Computed values

B3 aluminum phosphide
functional: GGA-PBE
volume per atom: 21 Å³/atom